DFT results

single rhodium adatom at the B-type step edge, with its triangular microfacet, on aluminum (111)
functional: transition-state theory on PBEsol with r2SCAN+rVV10's prefactor
remark: the same calculation in r2SCAN+rVV10 missed its lab check on barriers; the adatom is metastable, as it's lower once it enters or rearranges the surface
k$_{hop}$,down per path (T = 25 °C): 9600 s⁻¹
k$_{hop}$,down per path (T = 100 °C): 490000 s⁻¹
k$_{hop}$,down per path (T = 250 °C): 4.3e+07 s⁻¹
k$_{hop}$,down per path (T = 400 °C): 5.1e+08 s⁻¹

Hf/Cu(100), single adatom at a close-packed step
functional: transition-state theory on RPBE with r2SCAN+rVV10's prefactor
remark: the same calculation in r2SCAN+rVV10 missed its lab check on barriers; the adatom is metastable, as it's lower once it enters or rearranges the surface
k$_{hop}$,down per path (T = 25 °C): 1.5e-09 s⁻¹
k$_{hop}$,down per path (T = 100 °C): 2.8e-05 s⁻¹
k$_{hop}$,down per path (T = 250 °C): 2.1 s⁻¹
k$_{hop}$,down per path (T = 400 °C): 1000 s⁻¹

single Zr atom adsorbed at an A-type, square-microfaceted step of Ag(111)
functional: transition-state theory on r2SCAN+rVV10
remark: this method missed its lab check on barriers; the adatom is metastable, as it's lower once it enters or rearranges the surface; functionals disagree on its spin
k$_{hop}$,down per path (T = 25 °C): 0.45 s⁻¹
k$_{hop}$,down per path (T = 100 °C): 150 s⁻¹
k$_{hop}$,down per path (T = 250 °C): 120000 s⁻¹
k$_{hop}$,down per path (T = 400 °C): 4.7e+06 s⁻¹

single Zr atom adsorbed at an A-type, square-microfaceted step of Ti(0001)
functional: transition-state theory on r2SCAN+rVV10 with PBEsol's prefactor
remark: this method missed its lab check on barriers
k$_{hop}$,down per path (T = 25 °C): 2.3e-12 s⁻¹
k$_{hop}$,down per path (T = 100 °C): 1.4e-07 s⁻¹
k$_{hop}$,down per path (T = 250 °C): 0.039 s⁻¹
k$_{hop}$,down per path (T = 400 °C): 41 s⁻¹

a single Cu adatom at an A step (with a square microfacet) of Os(0001)
functional: transition-state theory on r2SCAN+rVV10
remark: this method missed its lab check on barriers
k$_{hop}$,down per path (T = 25 °C): 4.9e+07 s⁻¹
k$_{hop}$,down per path (T = 100 °C): 4.3e+08 s⁻¹
k$_{hop}$,down per path (T = 250 °C): 5.1e+09 s⁻¹
k$_{hop}$,down per path (T = 400 °C): 2e+10 s⁻¹

single silver adatom at the B-type step edge, with its triangular microfacet, on iridium (111)
functional: transition-state theory on RPBE with r2SCAN+rVV10's prefactor
remark: the same calculation in r2SCAN+rVV10 missed its lab check on barriers
k$_{hop}$,down per path (T = 25 °C): 6e+07 s⁻¹
k$_{hop}$,down per path (T = 100 °C): 4.5e+08 s⁻¹
k$_{hop}$,down per path (T = 250 °C): 4.6e+09 s⁻¹
k$_{hop}$,down per path (T = 400 °C): 1.6e+10 s⁻¹

single Zr atom adsorbed at an A-type, square-microfaceted step of Hf(0001)
functional: transition-state theory on RPBE with PBEsol's prefactor
remark: the same calculation in r2SCAN+rVV10 missed its lab check on barriers; the slab's magnetism may be an artefact; the prefactor is assumed, and may be tenfold off
k$_{hop}$,down per path (T = 25 °C): 1.3e-14 s⁻¹
k$_{hop}$,down per path (T = 100 °C): 2.6e-09 s⁻¹
k$_{hop}$,down per path (T = 250 °C): 0.0029 s⁻¹
k$_{hop}$,down per path (T = 400 °C): 6.5 s⁻¹

single Bi atom adsorbed at an A-type, square-microfaceted step of Rh(111)
functional: transition-state theory on RPBE with PBEsol's prefactor
remark: the same calculation in r2SCAN+rVV10 missed its lab check on barriers
k$_{hop}$,down per path (T = 25 °C): 31000 s⁻¹
k$_{hop}$,down per path (T = 100 °C): 1.1e+06 s⁻¹
k$_{hop}$,down per path (T = 250 °C): 5.9e+07 s⁻¹
k$_{hop}$,down per path (T = 400 °C): 5.4e+08 s⁻¹

single iron adatom at the B-type step edge, with its triangular microfacet, on platinum (111)
functional: transition-state theory on RPBE with PBEsol's prefactor
remark: the same calculation in r2SCAN+rVV10 missed its lab check on barriers
k$_{hop}$,down per path (T = 25 °C): 13000 s⁻¹
k$_{hop}$,down per path (T = 100 °C): 610000 s⁻¹
k$_{hop}$,down per path (T = 250 °C): 5.1e+07 s⁻¹
k$_{hop}$,down per path (T = 400 °C): 5.9e+08 s⁻¹

single zinc adatom at the B-type step edge, with its triangular microfacet, on gold (111)
functional: transition-state theory on r2SCAN+rVV10
remark: this method missed its lab check on barriers; only a scale, as the barrier is under 3 kT
k$_{hop}$,down per path (T = 400 °C): 1.5e+11 s⁻¹

single manganese adatom at the B-type step edge, with its triangular microfacet, on magnesium (0001)
functional: transition-state theory on RPBE with r2SCAN+rVV10's prefactor
remark: the same calculation in r2SCAN+rVV10 missed its lab check on barriers
k$_{hop}$,down per path (T = 25 °C): 2e+09 s⁻¹
k$_{hop}$,down per path (T = 100 °C): 6.9e+09 s⁻¹
k$_{hop}$,down per path (T = 250 °C): 2.8e+10 s⁻¹

single gold adatom at the B-type step edge, with its triangular microfacet, on rhenium (0001)
functional: transition-state theory on r2SCAN+rVV10
remark: this method missed its lab check on barriers
k$_{hop}$,down per path (T = 25 °C): 2.2e+10 s⁻¹

Co/Nb(110), single adatom at a close-packed step
functional: transition-state theory on RPBE with PBEsol's prefactor
remark: the same calculation in r2SCAN+rVV10 missed its lab check on barriers; functionals disagree on its spin; the slab's magnetism may be an artefact
k$_{hop}$,down per path (T = 25 °C): 2.5e-06 s⁻¹
k$_{hop}$,down per path (T = 100 °C): 0.010 s⁻¹
k$_{hop}$,down per path (T = 250 °C): 130 s⁻¹
k$_{hop}$,down per path (T = 400 °C): 25000 s⁻¹